{"compound": "reaction TiCpCl3(g) + 7/2 SiH4(g) → TiSi2(s) + 3/2 SiCl2(g) + 5/2 C2H2(g) + 7 H2(g)", "method": "ωB97M(2) with measured sublimation enthalpies and rev-vdW-DF2's formation energy of the solid", "remark": "the same calculation in ωB97M-V missed its lab check", "reaction enthalpy at 298 K [eV]": 7.05}